Simulation summary

LDA predicts that ordered AlP0.6As0.4 in C2 (on the lattice of Ga5P3As2) has a calculated E_gap of 1.4 eV.

r2SCANh predicts that Co2WSi3 in P-4m2 (+1.6% biaxial strain in the (001) plane, other dimensions held) has a calculated E_gap of 0.9 eV.

HSE06 predicts that Cu2BiScSe4 in I-42m has a calculated E_gap of 1.5 eV.

MACE-MPA-0 (machine-learned potential) predicts that Ag8In3 in C2/m (remark: without LO-TO splitting) has an ω_max(Γ) of 130 cm^-1.